DFT results

formula	space group	functional	energy above hull [meV/atom]	density [g/cm³]	formation energy with spin-orbit coupling [eV/atom]
Bi2CrPaO6	P1	r2SCAN+U	290	7.87	-2.134